Calculated properties

Within r2SCAN+SOC, Y2PbC (P6_3/mmc, No. 194) is found to have a density of states within about 0.2 eV of the Fermi level of 0.394 states/eV per atom.
Hg2SeTe (Cm, No. 8) was studied in r²SCAN, where its density equals 7.753 g/cm³, its mean distance to the nearest neighbour equals 2.722 Å, its lattice constant a equals 7.807 Å, its lattice constant b equals 4.512 Å, its lattice constant c equals 7.391 Å and its β of the conventional cell equals 90.01 °.